Computed values

Q: What does transition-state theory on r2SCAN+rVV10 give for the reaction [C6H5N]H* + Al(iBu)3 → [C6H5N]Al(iBu)2* + isobutane (Al(iBu)3 = triisobutylaluminium) at a full inhibitor layer of aniline (bound by aniline → C6H6N* + ½ H2; 5.4 per nm²), less one molecule per cell, on clean (111) surface of copper (1.48 nm² supercell, gas pressure 10 Pa) (remark: not checked against measurements; a lower path may exist; from a constrained structure, not a true saddle; with estimated vibrations)?
A: The log10(A / s⁻¹) for the reaction from the adsorbed state at 250 °C is 13.2 and the lg(k/s⁻¹) for the reaction starting from the adsorbed state, 250 °C is -14.9.

Q: What does transition-state theory on r2SCAN+rVV10 give for the reaction [C5H4N]* + MoO2Cl2 → Cl* + [C5H4N]MoO2Cl* at a full inhibitor layer of pyridine (bound by pyridine → C5H4N* + ½ H2; 4.6 per nm²) on clean (110) surface of molybdenum (1.54 nm² supercell, gas pressure 10 Pa) (remark: not checked against measurements; from a constrained structure, not a true saddle; the adsorbed precursor is ionized, so this holds only at about one per cell; with estimated vibrations)?
A: The log10(A / s⁻¹) for the reaction from the adsorbed state at 400 °C is 11.5 and the lg(k/s⁻¹) for the reaction starting from the adsorbed state, 400 °C is 1.4.

Q: What does transition-state theory on r2SCAN+rVV10 give for the reaction O-[C6H15Si]* + Hf(NMe2)4 → O-Hf(NMe2)3* + [C6H15Si]NMe2 (Hf(NMe2)4 = tetrakis(dimethylamido)hafnium) at a full inhibitor layer of butyl(dimethylamino)dimethylsilane (bound by SiMe2(nBu)(NMe2) + H* → SiC6H15* + C2H7N; 2.5 per nm²), less one molecule per cell, on amorphous HfO2 film surface with an areal OH density of 6.7/nm² (1.19 nm² supercell, gas pressure 10 Pa) (remark: not checked against measurements; from a constrained structure, not a true saddle; one patch of a glass that a learned potential made; with estimated vibrations)?
A: The log10(A / s⁻¹) for the reaction from the adsorbed state at 250 °C is 13.1 and the lg(k/s⁻¹) for the reaction starting from the adsorbed state, 250 °C is -4.3.

Q: What does transition-state theory on r2SCAN+rVV10 give for the reaction LaCp3 → La(C5H5)2* + C5H5* (LaCp3 = tris(cyclopentadienyl)lanthanum) at a full inhibitor layer of butanethiol (bound by BuSH → C4H9S* + ½ H2; 5.6 per nm²), less one molecule per cell, on TiN (100), bare (1.78 nm² supercell, gas pressure 10 Pa) (remark: not checked against measurements; from a constrained structure, not a true saddle; the reference layer relaxed to a lower form; with estimated vibrations)?
A: The log10(A / s⁻¹) for the reaction from the adsorbed state at 250 °C is 13.1 and the lg(k/s⁻¹) for the reaction starting from the adsorbed state, 250 °C is -41.7.

Q: What does transition-state theory on r2SCAN+rVV10 give for the reaction [C6H5N]H* + AlMe3 → [C6H5N]AlMe2* + CH4 (AlMe3 = trimethylaluminium) at a full inhibitor layer of aniline (bound by aniline → C6H6N* + ½ H2; 2.7 per nm²) on clean (110) surface of tungsten (1.48 nm² supercell, gas pressure 10 Pa) (remark: not checked against measurements; with estimated vibrations)?
A: The log10(A / s⁻¹) for the reaction from the adsorbed state at 250 °C is 13.1.

Q: What does transition-state theory on r2SCAN+rVV10 give for the reaction Mo(PhEt)(PhEt·H)* + H2 → Mo(PhEt·H)(H2)* + PhEt (with the co-reactant's H-H bond parted) on amorphous TiO2 with 4.1 OH per nm² after the reaction O-H* + Mo(PhEt)2 → O-Mo(PhEt)(PhEt·H)* (1.46 nm² supercell, gas pressure 10 Pa) (remark: not checked against measurements; a higher saddle may lie on the way; a lower path may exist; an unconfirmed saddle; from a constrained structure, not a true saddle; its electronic state is in doubt; one patch of a glass that a learned potential made; the precursor's own reaction is doubtful)?
A: The log10(A / s⁻¹) for the reaction from the adsorbed state at 250 °C is 11.2 and the lg(k/s⁻¹) for the reaction starting from the adsorbed state, 250 °C is -0.1.

Task: estimate the transition-state theory on r2SCAN+rVV10 result for the reaction O-[C6H11]* + MoCl5 → O-MoCl4* + [C6H11]Cl* at a full inhibitor layer of 3-hexyne (bound by hexyne + H* → C6H11*; 2.8 per nm²), less one molecule per cell, on wurtzite CoO(0001) with 5.7 bridging OH per nm² (a model of native cobalt oxide) (1.40 nm² supercell, gas pressure 10 Pa) (remark: not checked against measurements; an unconfirmed saddle; its electronic state is in doubt; with estimated vibrations).
Answer: log10(A / s⁻¹) for the reaction from the adsorbed state at 400 °C 13.2 and lg(k/s⁻¹) for the reaction starting from the adsorbed state, 400 °C -7.3

Task: estimate the transition-state theory on r2SCAN+rVV10 result for the reaction [C4H10Si]* + Ru(tmm)(CO)3 → [C4H10Si]Ru(tmm)(CO)2* + CO (Ru(tmm)(CO)3 = tricarbonyl(trimethylenemethane)ruthenium) at a full inhibitor layer of butylsilane (bound by SiH3(nBu) → SiC4H10* + H2; 6.3 per nm²) on clean (0001) surface of ruthenium (1.57 nm² supercell, gas pressure 10 Pa) (remark: not checked against measurements; from a constrained structure, not a true saddle; the reference layer relaxed to a lower form; with estimated vibrations).
Answer: log10(A / s⁻¹) for the reaction from the adsorbed state at 250 °C 12.5 and lg(k/s⁻¹) for the reaction starting from the adsorbed state, 250 °C -79.0